DFT results

## Ca₃Cd₂Al in P4/mmm, no. 123
HSE06 results
electronic density of states near the Fermi level (within about 0.2 eV): 0.477 states/eV per atom

## LaScSb in I4/mmm, no. 139
WC results
electronic density of states near the Fermi level (within about 0.2 eV): 1.520 states/eV per atom

## SnMoS₃Te in P3m1, no. 156
HSE06+D3(BJ) results
remark: doubtful
electronic density of states near the Fermi level (within about 0.2 eV): 0.205 states/eV per atom

## La₃Ge in Pm-3m, no. 221, using the La₃Sn cell parameters
LDA results
electronic density of states near the Fermi level (within about 0.2 eV): 1.175 states/eV per atom

## Si₂CGe in P3m1, no. 156, +2.4% isotropic strain within the (0001) plane
HSEsol+SOC results
electronic density of states near the Fermi level (within about 0.2 eV): 0.110 states/eV per atom

## WNi₃ in Pm-3m, no. 221
HISS results
electronic density of states near the Fermi level (within about 0.2 eV): 0.412 states/eV per atom
spin polarization around the Fermi energy: 92.46 %
largest on-site spin moment: 0.980 Bohr magnetons

## Pt₃Si₂ in R-3m, no. 166
PBEsol results
electronic density of states near the Fermi level (within about 0.2 eV): 0.521 states/eV per atom
polycrystalline shear modulus in the Voigt-Reuss-Hill approximation: 38.82 GPa
Young's modulus (Voigt–Reuss–Hill average): 109.1 GPa
second-order elastic constant C11: 273.4 GPa
second-order elastic constant C12: 205.2 GPa
second-order elastic constant C13: 123.6 GPa

## dhcp Pd in P6₃/mmc, no. 194, +0.8% [11-20] uniaxial strain
LAK results
electronic density of states near the Fermi level (within about 0.2 eV): 2.299 states/eV per atom
average band velocity magnitude at EF: 2.136 10⁵ m/s
energy relative to the unstrained structure: 0.219 meV atom⁻¹
uniaxial stress (tension positive): 0.316 GPa

## WAg₅ in R32, no. 155
SOGGA results
electronic density of states near the Fermi level (within about 0.2 eV): 0.970 states/eV per atom
polycrystalline shear modulus in the Voigt-Reuss-Hill approximation: 46.42 GPa
Young's modulus (Voigt–Reuss–Hill average): 126.9 GPa
second-order elastic constant C11: 249.3 GPa
second-order elastic constant C12: 134.8 GPa
second-order elastic constant C13: 104.1 GPa

## BaPd₂Cu₃ in P6/mmm, no. 191
SG4 results
electronic density of states near the Fermi level (within about 0.2 eV): 0.306 states/eV per atom

## SmIr₂Ge₂ in I4/mmm, no. 139
PBEsol+SOC results
electronic density of states near the Fermi level (within about 0.2 eV): 1.868 states/eV per atom
largest on-site spin moment: 5.348 Bohr magnetons
maximum absolute local orbital moment: 1.742 Bohr magnetons

## BaMgAg2Al in Imm2
HSE06 results
electronic density of states near the Fermi level (within about 0.2 eV): 0.491 states/eV per atom

## Mo₂Co₃Cu in R-3m, no. 166
AM05 results
electronic density of states near the Fermi level (within about 0.2 eV): 1.506 states/eV per atom
spin polarization around the Fermi energy: -20.47 %
largest on-site spin moment: 0.526 Bohr magnetons

## Zr₃Au₂Ga in P4/mmm, no. 123
r2SCAN results
electronic density of states near the Fermi level (within about 0.2 eV): 0.799 states/eV per atom
direction-averaged Drude plasma frequency: 5.276 eV
unscreened plasma energy in the basal plane: 6.060 eV
c-axis Drude plasma frequency: 3.170 eV
product of resistivity and electron mean free path, averaged over directions: 10.05 10⁻¹⁶ Ω m²
basal-plane ρλ: 7.429 10⁻¹⁶ Ω m²

## Rb₂NaZnF₆ in I4/mmm, no. 139, using the K₂NaZnF₆ cell parameters
r2SCAN results
remark: doubtful: the average over energy may be far from the value at the Fermi level itself, and can even change the other way
electronic density of states near the Fermi level (within about 0.2 eV): 0.842 states/eV per atom

## beta-W, -0.5% [110] uniaxial strain
HSEsol+SOC results
electronic density of states near the Fermi level (within about 0.2 eV): 0.261 states/eV per atom
energy relative to the unstrained structure: 0.443 meV atom⁻¹
uniaxial stress (tension positive): -1.812 GPa